First-principles data

Crystal & Space group & System & Method & Remark & Result \\
\hline
atomic Cl adsorbed on hydroxylated wurtzite ZnO(10-10), with 3.0 terminal OH, 3.0 bridging OH and 3.0 H2O per nm² & - & adsorbate density 0.75 nm^-2 & ωB97M-V//r2SCAN+rVV10 & not checked against measurements & adsorption energy, negative when adsorption is favourable -0.73 eV; adsorption energy referenced to half a gas-phase Cl2 molecule 0.52 eV \\
monoclinic ZrO2 & P2_1/c, monoclinic & missing O atom (v_O), q = +1, S = 1/2, 3-fold coordinated O site with a mean Zr–O distance of 2.09 Å, approximate C1 symmetry & r2SCAN on HSE06 geometries & - & integrated spin density summed over all O sites 0.32 electrons; integrated spin density summed over all Zr sites 0.68 electrons \\
CH2CCHC on the Al/Ir-terminated (110) surface of IrAl & - & - & r2SCAN+rVV10//rev-vdW-DF2 & the same calculation in rev-vdW-DF2 missed its lab check & formation energy referenced to gas-phase CH4 and H2 5.60 eV \\
gaseous TiI2 & - & - & PBE0-D3(BJ) & - & E_BS − E_T (broken-symmetry singlet vs triplet) 40.3 kJ mol⁻¹ \\
bare Ru(0001) surface & - & reaction [C4H9S]* + Hf(NEtMe)4 → NEtMe* + [C4H9S]Hf(NEtMe)3 (Hf(NEtMe)4 = tetrakis(ethylmethylamido)hafnium) at a full inhibitor layer of butanethiol (bound by BuSH → C4H9S* + ½ H2; 5.7 per nm²), in-plane cell area 1.57 nm² & rev-vdW-DF2//r2SCAN+rVV10 & not checked against measurements; a surface atom is drawn up, over an unknown barrier; an inhibitor lifts off the surface, over an unknown barrier; from a constrained structure, not a true saddle & ΔE‡ relative to the separated reactants 7.53 eV; surface reaction barrier starting from the adsorbed state 8.11 eV \\
ligand-exchange pathway from Pt(CH3)2(CO)2 + BH3 to PtH(CH3)(CO)2 + BH2CH3 in the gas phase & - & - & ωB97M-V//ωB97X-D3(BJ) & not checked against measurements & H(TS) − H(separated reactants) at 298 K on the singlet (S = 0) surface 2.9 kJ mol⁻¹ \\
Ti adatom on the mixed Si/Ti-terminated Ti5Si3(10-11) surface (Mn5Si3 structure) & - & non-reconstructed surface, lowest-γ termination & RPBE & the same calculation in r2SCAN missed its lab check on pure metals' adatoms; uses lower magnetic states in which it wasn't relaxed; the path runs obliquely to this direction & migration energy E_m for motion along [010] 1.22 eV; activation energy for diffusion along [010] (formation + migration), stoichiometric crystal at 300 °C 1.49 eV; E_m⊥, migration barrier perpendicular to the [010] direction 1.22 eV; sum of formation and migration energies for diffusion across [010], stoichiometric composition at 300 °C 1.49 eV \\
monoclinic HfO2 & P21/c & interstitial Ag, net spin 1 μB at charge +2 and 0 μB at charge +1 & HISS & such values missed their lab check & vertical PL energy, conduction band electron captured by the defect at q = +2 2.97 eV; vertical photoionisation energy for electron release from charge state +1 6.17 eV \\
gaseous Sc(OH)2 & - & name: dihydroxoscandium & binary-encounter-Bethe (BEB) theory on Hartree-Fock orbitals with an ωB97M-V threshold & not checked against measurements; Hartree-Fock's electronic state may differ from DFT's & total electron-impact ionization cross section at 8 eV 0.604 Å²; total electron-impact ionization cross section at 10 eV 1.14 Å²; total electron-impact ionization cross section at 12 eV 1.54 Å²; total electron-impact ionization cross section at 15 eV 2.32 Å²; total electron-impact ionization cross section at 20 eV 3.76 Å²; total electron-impact ionization cross section at 30 eV 5.68 Å² \\
pair of neutral Si and Ir atoms in vacuum & - & ΔE = E_pair − ΣE_atom, lowest electronic state identified & scalar-relativistic MP2 & not checked against measurements; lacks spin-orbit coupling, which matters here & interatomic potential at 1.5 Å 5.532 eV; interatomic potential at 1.6 Å 0.703 eV; interatomic potential at 1.8 Å -3.936 eV; interatomic potential at 2 Å -5.562 eV \\
fourth intermediate in the aqueous cleavage of the Si-N bond of Si(NH2)3-NHSiH3 (a cluster model of silicon nitride) by acetic acid & - & 3 further explicit waters, etchant at 1 mol/L, associative path; at this point: adduct & ωB97M-V/SMD//B3LYP-D4 & - & WBI(Si–N_leaving) 0.42; IAO atomic charge at the Si centre 1.71 e; q_IAO(leaving N) -0.92 e \\
TiO2:Al (rutile, 2 Al_Ti + 1 V_O in 12 f.u.) & - & single stress-free SQS cell, P1 & r2SCAN+rVV10 & not checked against measurements & calculated bandgap 2.32 eV \\
a-InGaZnO4 cooled at a rate of 3 × 10¹² K/s & - & O atom (bonded to 2 Ga and 2 Zn; 3.70 Å from the defect) at interstitial H (charge +1; as a hydroxyl; nearest metals In at 2.3 Å, Zn at 2.4 Å, Zn at 2.4 Å, Ga at 2.7 Å and In at 2.8 Å) & r2SCAN meta-GGA & such values missed their lab check; a learned potential made the glass; includes a lasting rearrangement of the glass & ¹⁷O quadrupolar coupling constant C_Q 5.99 MHz; electric-field-gradient (EFG) asymmetry η 0.40 \\
rearranged CFI3⁺ → CI3 + F⁺ (gas phase) & - & - & ωB97M-V//ωB97X-D3(BJ) & not checked against measurements & energy of dissociation at 0 K 12.50 eV \\
AlMe2Cl adsorbed on dried amorphous SiO2, with strained, exposed Si and 1.4 free OH per nm² & - & coverage 0.69 per nm², intact & r2SCAN+rVV10 & one small patch, and a learned potential made the glass; the surface is metastable, as it has a lower form; at best metastable, as a reacted form is lower in r2SCAN+rVV10 & E_def(surface) 1.85 eV; E_def(adsorbate) 0.76 eV; adsorbate-surface interaction energy relative to the deformed fragments -4.40 eV; nonlocal vdW term of the adsorption energy -0.28 eV \\
alpha-Al2O3 & - & P-on-Al substitution (P_Al), ground-state configuration in each charge state & DD-r2SCAN & not checked against measurements & (2+/0) CTL above the VBM 6.05 eV; pressure coefficient of ε(+2/0) − E_V 30 meV/GPa; d(E_C − E_T)/dp, +2/0 level 20 meV/GPa \\